HfNiAu (Pnma)
functional: r²SCAN
net spin moment: 0.0 μB/atom

Tb6PdSe5 (C2/m)
functional: r²SCAN
remark: 4f moments left out
net spin moment: 0.0 μB/atom

GdFeO3-type BaZrS3
functional: r²SCAN+rVV10
net spin moment: 0.0 μB/atom

AcHg2Sn (Fm-3m)
functional: r²SCAN
net spin moment: 0.0 μB/atom

AgCuCdGeSe4 (I-4)
functional: r²SCAN+rVV10
net spin moment: 0.0 μB/atom

BaSr3Bi2O (I4mm)
functional: HSE06
net spin moment: 0.0 μB/atom

wurtzite GaAs (P63mc)
functional: HSE06+D3
net spin moment: 0.0 μB/atom

Sr2LaGa11O20 (Cm)
functional: r²SCAN+rVV10
net spin moment: 0.0 μB/atom